Computed values

Q: What does SCAN+rVV10 give for a (010)-cut slab of LaNi2Zn5 intermetallic (slab thickness of about 7 Å, indexed in the ordered cell, Zn atoms nearest the surface replaced with Hg) (remark: doubtful)?
A: The density of states within about 0.2 eV of the Fermi level is 0.578 states/eV per atom.

Q: What does HSE03 give for the (11-20) surface of CoCu5Sn6 (R-3) (3.5 Å film) (remark: doubtful)?
A: The density of states within about 0.2 eV of the Fermi level is 0.399 states/eV per atom.

Task: estimate the HISS result for the (010) surface of W5Ag (Cmmm) (13.9 Å film).
Answer: density of states within about 0.2 eV of the Fermi level 0.666 states/eV per atom

Task: estimate the HSE06 result for the (10-10) surface of Mg2LaAu4Zn (R-3m) (3.9 Å film).
Answer: density of states within about 0.2 eV of the Fermi level 0.375 states/eV per atom